gaseous AlBr3, name: aluminium tribromide | ωB97X-D3(BJ) | Hirshfeld charge on the Al atom 0.45 e | Hirshfeld charge on each Br atom -0.15 e
gaseous Al(acac)3⁻, doublet, anion of: tris(acetylacetonato)aluminium | ωB97X-D3(BJ) | Hirshfeld charge on the Al atom 0.53 e | least positive Hirshfeld charge on one acetylacetonato ligand -0.92 e | most positive Hirshfeld charge on one acetylacetonato ligand -0.31 e | Hirshfeld spin population on the Al atom 0.02 | lowest Hirshfeld spin population on one acetylacetonato ligand 0.01 | highest Hirshfeld spin population on one acetylacetonato ligand 0.97